Calculations on the point defect W_{Al}^{0} (site 5 of 5) in Al10 Mo1 W1 in P312, #149 (supercell of 36 atoms) with PBE yield a density of states within about 0.4 eV of the Fermi level of 0.253 states/eV per atom.
Calculations on B substituting for Si in Ge7Si in R3 (1 in 4) with GFN1-xTB (tight binding) yield a density of states within about 0.4 eV of the Fermi level of 0.187 states/eV per atom.
Calculations on PdPtCd4Mg2 in Pmm2 with r2SCAN yield a density of states within about 0.4 eV of the Fermi level of 0.353 states/eV per atom.
Calculations on Ta3NbS7Se in P3m1 with LDA (remark: doubtful) yield a density of states within about 0.4 eV of the Fermi level of 0.663 states/eV per atom.